Simulation summary

formula	case	functional	closest Ir(ads)–Al(surf) contact [angstrom]	shortest bond between an Ir atom of the adsorbate and an Ir atom of the surface [angstrom]	closest C(ads)–Ir(surf) contact [angstrom]	r(Ir–C) within the adsorbate [angstrom]	r(C–O) within the adsorbate [angstrom]	r(Ir–Cl) within the adsorbate [angstrom]
IrCl(CO) adsorbate on the IrAl(110) slab with mixed Al–Ir termination and a pre-existing I adlayer of 4.9 atoms/nm²	1.02 nm² of surface per periodic cell	rev-vdW-DF2	2.40	2.83	2.06	2.01	1.18	2.34